First-principles data

crystal	system	theory	remark	result
a-SiO$_2$ with CH$_3$ bonded to surface Si at 4.1 groups/nm²	O atom (in C12H28HfO4; bonded to C and Hf; one of 3 alike) of reacted Hf(OiPr)4 (split into C9H21HfO3 (on O) and C3H7O (on Si)), 0.34 nm⁻² coverage	PBEsol ΔSCF on r²SCAN+rVV10 geometries	not checked against measurements; one small patch, and a learned potential made the glass; other products may be lower	core-level O 1s binding-energy shift (relative to O bonded to C and Hf in gaseous Hf(OiPr)4) -0.34 eV
third transition state in the aqueous cleavage of the Sc-O bond of Sc(OH)F(H$_2$O)-OSc(OH)$_2$(H$_2$O) (a cluster model of Sc$_2$O$_3$) by H$_2$O$_2$, with the O-O bond of H$_2$O$_2$ kept intact	3 further explicit waters, etchant at 1 mol/L, a path on which the metal first binds the new group; at this point: Sc-O breaks	B3LYP-D4/C-PCM	-	distance between the central Sc and the leaving O 3.043 Å; imag. freq. (abs. value) 100 cm^-1
amorphous 4:1:1 indium-gallium-zinc oxide	O atom (neighbours In at 2.10 Å (which has 4 O), Zn at 2.13 Å (5 O), In at 2.27 Å (6 O), In at 2.29 Å (4 O); 3.31 Å from the defect) at an O vacancy with one H 3.5 Å away (charge 0; as H on metal; the missing O was bonded to 2 In, 1 Ga and 1 Zn; the metals nearest to the vacant site are Zn at 1.9 Å, In at 1.9 Å, Zn at 2.7 Å, In at 2.7 Å and In at 3.5 Å)	r²SCAN	not checked against measurements; a learned potential made the glass; it may ionize in a larger cell; this form is never the stable one in HSE06	¹⁷O a$_{iso}$ -63.8 MHz; smallest-magnitude principal value of the ¹⁷O hyperfine tensor -54.4 MHz; ¹⁷O hyperfine principal value (intermediate in magnitude) -54.6 MHz; largest-magnitude principal component of the oxygen-17 hyperfine interaction -82.4 MHz
bare (111)-oriented palladium surface	ordered monolayer of the thiol C10H5F17S (R-SH → RS* + ½ H2, R = 1H,1H,2H,2H-perfluorodecyl), 3.81 molecules/nm², 1 per cell	rev-vdW-DF2	this kind of calculation missed its lab check; r2SCAN+rVV10's magnetism here may be an artefact	monolayer height, measured from the uncoated surface's highest atom to the molecules' highest atom with H omitted 15.5 Å